Ba₂O₉SrTi₃ (P3m1) / GGA-PBE / effective mass of electrons 1.33 mₑ
Hf₃O₈Ti (Amm2) / GGA-PBEsol (remark: doubtful) / effective mass of electrons 1.41 mₑ
O₈Si₂SnZr (Immm), -4.5% (001) biaxial strain, out-of-plane dimension fixed / GGA-PBEsol / effective mass of electrons 1.02 mₑ
AuBr₂Na (R3̄m), at the lattice parameters of AgAuBr₂ / GGA-PBEsol / effective mass of electrons 0.23 mₑ
CdO₂Pb (P2₁/m) / mBJ / effective mass of electrons 0.44 mₑ
rhodium(III) oxide (R3̄c), +1.6% isotropic strain within the (0001) plane / GGA-PBEsol / effective mass of electrons 2.20 mₑ
S₆SeZn₇ (Imm2), -0.5% isotropic strain within the (001) plane / r²SCAN / effective mass of electrons 0.18 mₑ
Ag₅Cl₂PS₄ (Amm2), -0.8% isotropic strain within the (010) plane / GLLB-SC / effective mass of electrons 0.25 mₑ
HfSiC2 (P3m1), -0.5% biaxial strain in the (11-20) plane / optB88-vdW (remark: doubtful) / effective mass of electrons 0.58 mₑ
AlGaPSb (R3m) / GGA-PBE (remark: doubtful: the gap is so narrow that the bands may be inverted) / effective mass of electrons 0.14 mₑ
Sn2ZrTiO6 (Pmm2), +1.5% uniaxial strain along [010] / GGA-PBEsol (remark: doubtful) / effective mass of electrons 0.32 mₑ
MgO₂Sn (P4mm) / revTPSS / effective mass of electrons 0.63 mₑ
AgLiP₂S₆ (C2), -1% isotropic strain within the (010) plane / GGA-PBE / effective mass of electrons 1.55 mₑ
Cd₄SeTe₃ (P4̄3m), shear strain of +5.4% between the [001] and [110] directions / DFT-LDA / effective mass of electrons 0.04 mₑ
rutile SnO2 (P42/mnm) / DFT-LDA / effective mass of electrons 0.19 mₑ; vs expt.: electron mass 0.3 m_e (density-of-states)
Al₂GaN₄Y (P3m1), at the lattice parameters of ScGaAl₂N₄ / WC / effective mass of electrons 0.25 mₑ
Cd₂MgO₃ (P3m1) / RPBE / effective mass of electrons 0.13 mₑ
AlCu₃In₂O₆ (C2/m), under 12 GPa pressure / TPSS / effective mass of electrons 0.52 mₑ
HgZn3S2Se2 (Amm2), +2% biaxial strain in the (010) plane, other dimensions held / GGA-PBEsol / effective mass of electrons 0.07 mₑ
Ge₃O₈Sn (Immm) / vdW-DF-cx / effective mass of electrons 0.17 mₑ
alpha-quartz SiO2 (P3221) / GGA-PBE / effective mass of electrons 0.50 mₑ; vs expt.: SiO2 (amorphous): electron mass 0.5 m_e (film, tunnelling effective mass, thermally grown thin oxide, Fowler-Nordheim tunnelling)
C₂SiTi (P3m1) / AM05 / effective mass of electrons 0.46 mₑ
HLiNb₂O₆ (R3) / GGA-PBEsol (remark: doubtful: the k-points may have missed a band edge, or a crossing of bands) / effective mass of electrons 1.73 mₑ
Al₂SSe, atomically thin sheet / r²SCAN / effective mass of electrons 0.53 mₑ
Na3LiZn2S4 (Imm2), at 5 GPa / GGA-PBEsol / effective mass of electrons 0.24 mₑ
HgZnS2 (P2), +1.2% uniaxial strain along [001] / GGA-PBEsol / effective mass of electrons 0.13 mₑ
Cd₄S₃Se₃Zn₂ (P3m1) / GGA-PBE / effective mass of electrons 0.09 mₑ
cubic tungsten trioxide / vdW-DF-cx (remark: doubtful) / effective mass of electrons 0.22 mₑ; vs expt.: WO3 (P21/c): electron mass 0.9 m_e (298 K, approximate value)
MgMnS₂ (C2/m) / DFT-LDA (remark: doubtful) / effective mass of electrons 1.07 mₑ
BBa₂Cl₁₇Zr₆ (I4/m), -1.2% isotropic strain within the (110) plane / GGA-PBEsol / effective mass of electrons 1.94 mₑ
B₂InN₃ (Amm2) / DFT-LDA / effective mass of electrons 0.44 mₑ
HfO₈Zr₃ (Amm2), -2% isotropic strain within the (001) plane / GGA-PBEsol / effective mass of electrons 0.85 mₑ